{"compound": "a-InGaZnO (In:Ga:Zn = 5:1:6)", "system": "O atom (neighbours Zn at 1.97 Å (which has 3 O), Zn at 1.99 Å (4 O), Zn at 2.00 Å (4 O), In at 2.33 Å (6 O); 2.31 Å from the defect) at an O vacancy (charge +1; the missing O was bonded to 4 Zn; nearest metals Zn at 1.8 Å, Zn at 1.8 Å, Zn at 1.9 Å, Zn at 2.1 Å and Ga at 3.4 Å)", "method": "LAK on r2SCAN geometries", "remark": "a learned potential made the glass; it may ionize in a larger cell; this form is never the stable one in HSE06", "s-orbital spin population in the atom's PAW sphere [electrons]": 0.005, "spin-up minus spin-down p occupancy of the atom's PAW sphere [electrons]": 0.040}
{"compound": "a-InGaZnO (In:Ga:Zn = 1:1:2)", "system": "In atom (neighbours O at 2.02, 2.05, 2.10, 2.13 and 2.33 Å; nearest metal Ga at 3.04 Å; 5.16 Å from the defect) at an O vacancy (charge +1; the missing O was bonded to 1 In, 1 Ga and 2 Zn; nearest metals Zn at 1.8 Å, In at 2.0 Å, Zn at 2.3 Å, Ga at 2.5 Å and Zn at 3.2 Å)", "method": "r2SCAN meta-GGA", "remark": "a learned potential made the glass; it may ionize in a larger cell; this form is never the stable one in HSE06", "s-orbital spin population in the atom's PAW sphere [electrons]": 0.003, "spin-up minus spin-down p occupancy of the atom's PAW sphere [electrons]": 0.001, "d-projected spin population within the atomic PAW sphere [electrons]": 0.001}
{"compound": "amorphous InGaZnO4 quenched at 270 K/ps", "system": "Ga atom (neighbours O at 1.84, 1.85, 1.86 and 1.93 Å; nearest metal Zn at 2.92 Å; 4.05 Å from the defect) at an O vacancy (charge +1; the missing O was bonded to 1 In and 2 Ga; nearest metals Ga at 1.5 Å, Ga at 1.7 Å, In at 2.4 Å, In at 3.4 Å and In at 3.7 Å)", "method": "HSE06 on r2SCAN geometries", "remark": "a learned potential made the glass; this form is never the stable one in HSE06", "s-orbital spin population in the atom's PAW sphere [electrons]": 0.005, "spin-up minus spin-down p occupancy of the atom's PAW sphere [electrons]": 0.006, "d-projected spin population within the atomic PAW sphere [electrons]": 0.002}
{"compound": "amorphous Ga-Zn oxide (Ga:Zn = 1:1)", "system": "Zn atom (neighbours O at 1.93, 2.10 and 2.11 Å; H at 1.58 Å; nearest metal Ga at 2.84 Å; 1.58 Å from the defect) at an O vacancy holding one H (charge 0; as H on metal; the missing O was bonded to 1 Ga and 2 Zn; nearest metals Zn at 1.5 Å, Zn at 2.1 Å, Ga at 2.7 Å, Ga at 3.0 Å and Ga at 3.4 Å)", "method": "r2SCAN meta-GGA", "remark": "a learned potential made the glass; this form is never the stable one in HSE06", "s-orbital spin population in the atom's PAW sphere [electrons]": 0.002, "spin-up minus spin-down p occupancy of the atom's PAW sphere [electrons]": 0.001, "d-projected spin population within the atomic PAW sphere [electrons]": 0.000}
{"compound": "amorphous Ga-Zn oxide (Ga:Zn = 1:2)", "system": "O atom (neighbours Ga at 1.80 Å (which has 3 O), Zn at 1.87 Å (4 O), Zn at 1.91 Å (4 O); 2.91 Å from the defect) at an O vacancy (charge +1; the missing O was bonded to 2 Ga and 1 Zn; nearest metals Ga at 1.7 Å, Zn at 1.9 Å, Zn at 2.5 Å, Ga at 3.2 Å and Zn at 3.6 Å)", "method": "r2SCAN meta-GGA", "remark": "a learned potential made the glass; this form is never the stable one in HSE06", "s-orbital spin population in the atom's PAW sphere [electrons]": 0.004, "spin-up minus spin-down p occupancy of the atom's PAW sphere [electrons]": 0.054}
{"compound": "non-crystalline Ga2O3", "system": "Ga atom (neighbours O at 1.84, 1.87, 1.90, 2.00 and 2.10 Å; nearest metal Ga at 2.91 Å; 1.99 Å from the defect) at an O vacancy (charge +1; the missing O was bonded to 3 Ga; nearest metals Ga at 1.7 Å, Ga at 2.0 Å, Ga at 2.3 Å, Ga at 3.1 Å and Ga at 3.2 Å)", "method": "HSE06 on r2SCAN geometries", "remark": "a learned potential made the glass; this form is never the stable one in HSE06", "s-orbital spin population in the atom's PAW sphere [electrons]": 0.004, "spin-up minus spin-down p occupancy of the atom's PAW sphere [electrons]": 0.009, "d-projected spin population within the atomic PAW sphere [electrons]": 0.008}
{"compound": "a-InGaZnO (In:Ga:Zn = 1:3:2)", "system": "O atom (neighbours Ga at 1.83 Å (which has 4 O), Ga at 1.88 Å (3 O), Ga at 1.90 Å (4 O); 3.08 Å from the defect) at an O vacancy holding one H (charge 0; as H on metal; the missing O was bonded to 3 Ga; nearest metals Ga at 1.9 Å, Ga at 1.9 Å, Ga at 2.0 Å, Ga at 3.3 Å and Ga at 3.3 Å)", "method": "HSE06 on r2SCAN geometries", "remark": "a learned potential made the glass; it may ionize in a larger cell; this form is never the stable one in HSE06", "s-orbital spin population in the atom's PAW sphere [electrons]": 0.009, "spin-up minus spin-down p occupancy of the atom's PAW sphere [electrons]": 0.038}
{"compound": "amorphous In-Ga-Zn oxide (In:Ga:Zn = 2:1:1)", "system": "In atom (neighbours O at 2.10, 2.24, 2.26, 2.27, 2.31 and 2.35 Å; nearest metal Ga at 3.10 Å; 4.53 Å from the defect) at an O vacancy (charge +1; the missing O was bonded to 2 In and 1 Ga; nearest metals In at 2.0 Å, In at 2.1 Å, Ga at 2.8 Å, Zn at 3.7 Å and Ga at 3.8 Å)", "method": "LAK on r2SCAN geometries", "remark": "a learned potential made the glass; this form is never the stable one in HSE06", "s-orbital spin population in the atom's PAW sphere [electrons]": 0.001, "spin-up minus spin-down p occupancy of the atom's PAW sphere [electrons]": -0.001, "d-projected spin population within the atomic PAW sphere [electrons]": 0.000}
{"compound": "amorphous GaZnO_x (Ga/Zn = 5/1)", "system": "O atom (neighbours Ga at 1.78 Å (which has 4 O), Ga at 1.82 Å (4 O); 2.51 Å from the defect) at an O vacancy holding two H (charge +1; as unbonded H and H on metal; the missing O was bonded to 3 Ga; nearest metals Ga at 1.7 Å, Ga at 2.1 Å, Ga at 2.5 Å, Ga at 3.0 Å and Ga at 3.4 Å)", "method": "LAK on r2SCAN geometries", "remark": "a learned potential made the glass; this form is never the stable one in HSE06", "s-orbital spin population in the atom's PAW sphere [electrons]": 0.002, "spin-up minus spin-down p occupancy of the atom's PAW sphere [electrons]": 0.070}
{"compound": "amorphous InGaO_x (In/Ga = 1/5)", "system": "In atom (neighbours O at 2.07, 2.09, 2.10, 2.17 and 2.34 Å; nearest metal Ga at 3.26 Å; 5.02 Å from the defect) at an O vacancy (charge +1; the missing O was bonded to 1 In and 2 Ga; nearest metals Ga at 1.5 Å, Ga at 2.5 Å, In at 2.6 Å, In at 3.4 Å and Ga at 3.6 Å)", "method": "HSE06 on r2SCAN geometries", "remark": "a learned potential made the glass; this form is never the stable one in HSE06", "s-orbital spin population in the atom's PAW sphere [electrons]": 0.004, "spin-up minus spin-down p occupancy of the atom's PAW sphere [electrons]": 0.003, "d-projected spin population within the atomic PAW sphere [electrons]": 0.001}
{"compound": "amorphous GaZnO_x (Ga/Zn = 1/5)", "system": "O atom (neighbours Zn at 1.92 Å (which has 3 O), Zn at 1.94 Å (4 O), Zn at 2.00 Å (4 O), Zn at 2.15 Å (5 O); 3.61 Å from the defect) at an O vacancy (charge +1; the missing O was bonded to 5 Zn; nearest metals Zn at 2.2 Å, Zn at 2.2 Å, Zn at 2.3 Å, Zn at 2.4 Å and Zn at 2.7 Å)", "method": "r2SCAN meta-GGA", "remark": "a learned potential made the glass; it may ionize in a larger cell; this form is never the stable one in HSE06", "s-orbital spin population in the atom's PAW sphere [electrons]": 0.004, "spin-up minus spin-down p occupancy of the atom's PAW sphere [electrons]": 0.048}
{"compound": "a-InGaZnO (In:Ga:Zn = 2:1:3)", "system": "Zn atom (neighbours O at 1.99, 2.00, 2.07, 2.12 and 2.16 Å; nearest metal Zn at 3.03 Å; 4.48 Å from the defect) at interstitial H (charge 0; as H on metal; nearest metals Zn at 1.7 Å, Zn at 1.7 Å, Zn at 2.6 Å, Zn at 2.8 Å and Zn at 3.1 Å)", "method": "r2SCAN meta-GGA", "remark": "a learned potential made the glass; this form is never the stable one in HSE06", "s-orbital spin population in the atom's PAW sphere [electrons]": -0.004, "spin-up minus spin-down p occupancy of the atom's PAW sphere [electrons]": -0.002, "d-projected spin population within the atomic PAW sphere [electrons]": 0.025}
{"compound": "a-InGaZnO (In:Ga:Zn = 1:4:1)", "system": "Ga atom (neighbours O at 1.86, 1.88 and 1.89 Å; nearest metal Zn at 2.90 Å; 4.66 Å from the defect) with the most spin in its sphere at an O vacancy holding one H (charge 0; as H on metal; the missing O was bonded to 1 In and 3 Ga; nearest metals Ga at 1.8 Å, Ga at 2.0 Å, Ga at 2.4 Å, In at 2.5 Å and Ga at 3.3 Å)", "method": "r2SCAN meta-GGA", "remark": "a learned potential made the glass; this form is never the stable one in HSE06", "s-orbital spin population in the atom's PAW sphere [electrons]": 0.123, "spin-up minus spin-down p occupancy of the atom's PAW sphere [electrons]": 0.115, "d-projected spin population within the atomic PAW sphere [electrons]": 0.006}
{"compound": "amorphous GaZnO_x (Ga/Zn = 2/1)", "system": "O atom (neighbours Ga at 1.86 Å (which has 4 O), Ga at 1.86 Å (4 O), Ga at 1.99 Å (4 O); 2.73 Å from the defect) at an O vacancy (charge +1; the missing O was bonded to 2 Ga and 1 Zn; nearest metals Zn at 1.6 Å, Ga at 1.7 Å, Ga at 3.1 Å, Ga at 3.3 Å and Ga at 3.3 Å)", "method": "LAK on r2SCAN geometries", "remark": "a learned potential made the glass; this form is never the stable one in HSE06", "s-orbital spin population in the atom's PAW sphere [electrons]": 0.012, "spin-up minus spin-down p occupancy of the atom's PAW sphere [electrons]": 0.051}
{"compound": "amorphous InZnO_x (In/Zn = 1/5)", "system": "Zn atom (neighbours O at 1.94, 1.95 and 1.95 Å; nearest metal Zn at 2.81 Å; 2.3 Å from the defect) at an O vacancy (charge +1; the missing O was bonded to 4 Zn; nearest metals Zn at 1.8 Å, Zn at 2.1 Å, Zn at 2.3 Å, Zn at 2.6 Å and Zn at 3.6 Å)", "method": "r2SCAN meta-GGA", "remark": "a learned potential made the glass; it may ionize in a larger cell; this form is never the stable one in HSE06", "s-orbital spin population in the atom's PAW sphere [electrons]": 0.029, "spin-up minus spin-down p occupancy of the atom's PAW sphere [electrons]": 0.033, "d-projected spin population within the atomic PAW sphere [electrons]": 0.006}
{"compound": "amorphous In-Ga-Zn oxide (In:Ga:Zn = 2:3:1)", "system": "O atom (neighbours Ga at 1.87 Å (which has 4 O), Zn at 1.93 Å (4 O), Zn at 1.95 Å (4 O), In at 2.41 Å (5 O); 2.82 Å from the defect) at an O vacancy (charge +1; the missing O was bonded to 2 In, 1 Ga and 1 Zn; nearest metals In at 1.9 Å, Zn at 2.2 Å, In at 2.4 Å, Ga at 2.6 Å and Ga at 3.7 Å)", "method": "LAK on r2SCAN geometries", "remark": "a learned potential made the glass; it may ionize in a larger cell; this form is never the stable one in HSE06", "s-orbital spin population in the atom's PAW sphere [electrons]": 0.012, "spin-up minus spin-down p occupancy of the atom's PAW sphere [electrons]": 0.055}